DFT results

## SrNiSi (space group P4/nmm), +1% biaxial strain in the (001) plane, other dimensions held
HSE06 results
remark: without LO-TO splitting
ω_max(Γ): 348 cm^-1

## AuCaSr₃ (space group Pm-3m)
vdW-DF-cx results
volume per atom: 42.9 A^3/atom

## AgMgLiTe₂ (space group I-4m2)
r2SCAN results
formation energy: -0.63 eV per atom

## ordered Mg₀.₂₅Zn₀.₇₅S₀.₅Se₀.₅ (space group R3m), uniaxial [0001] strain of +0.5%
GW (G₀W₀@r2SCAN) results
calculated smallest valence-to-conduction band gap at the same k-point: 2.901 eV

## ZnLiGe (space group F-43m)
vdW-DF3-opt1 results
formation energy: 0.06 eV per atom

## fluorite-type CoSi₂, (001) in-plane biaxial strain of +1%
LDA results
N(E) within ~0.2 eV of EF: 0.343 states/eV per atom
mean Fermi velocity ⟨vF⟩: 7.476 10⁵ m/s
energy relative to the unstrained structure: 1.952 meV per atom
mean in-plane stress σ∥ (positive = tensile): 2.458 GPa

## RbCdPBr3Cl3 (space group P1)
PBEsol results
mass density: 3.190 g/cm3
average nearest-neighbor distance: 2.468 Å
a: 6.883 Å
lattice parameter b: 6.940 Å
c lattice constant: 7.028 Å
average nearest-neighbor distance at the 6-coordinate P site: 2.571 Å

## Ga₂NiCo (space group P4/mmm)
HSE06 results
minimum optical phonon frequency ω_min at the Γ point (imaginary modes negative): 123.9 cm^-1